A surface Hf atom (bonded to 6 O; 2.1 Å below the surface's top heavy atom) of bare a-HfO$_2$ was studied in HSE06 ΔSCF on r2SCAN+rVV10 geometries (remark: its lab check passed, but had no case like this; one small patch, and a learned potential made the glass; its calibration, in a metal, may not carry over; less sure for a transition metal in a compound), where its Hf 4f7/2 core ionization energy (vacuum-level reference, calibrated using one measured peak) equals 22.16 eV.

A Hf atom (in HfI4; bonded to 4 I, and to O of the surface) of reacted HfI4 (inserted into a surface Si-O bond) on dried non-crystalline SiO$_2$ with strained, surface-exposed Si and free OH at an areal density of 1.4 nm⁻² (coverage 0.69 per nm²) was studied in HSE06 ΔSCF on r2SCAN+rVV10 geometries (remark: its lab check passed, but had no case like this; one small patch, and a learned potential made the glass; the surface is metastable, as it has a lower form; its calibration, in a metal, may not carry over; other products may be lower; less sure for a transition metal in a compound), where its binding energy E$_b$ of the hafnium 4f7/2 level with respect to the vacuum level of the surface without adsorbates (calibrated to one measured line) equals 22.77 eV.